Computed values

Compound; Theory; Segregation energy ΔE_seg vs. bulk [eV]
S_Si defect with 2 Ge and 2 Si in its coordination shell at site 2 in plane 1 of the Si0.5Ge0.5/a-Ti0.50(Si,Ge)0.50 junction (wide sample 1); PET-MAD (a learned potential, unrelaxed); -1.69